{"compound": "CaGa4O7", "space_group": "#15", "method": "perturbation theory (r2SCAN)", "high-frequency dielectric constant used as input to AMSET": 3.1}
{"compound": "MgCdSn2P4", "space_group": "I-4", "system": "temperature: 600, bands: hse06, carriers: electrons, doping: 19", "method": "perturbation theory (r2SCAN)", "high-frequency dielectric constant used as input to AMSET": 9.2}
{"compound": "ordered SnSe0.5S0.5", "space_group": "#11", "system": "temperature: 600, bands: hse06, carriers: holes, doping: 19", "method": "perturbation theory (r2SCAN)", "high-frequency dielectric constant used as input to AMSET": 13.8}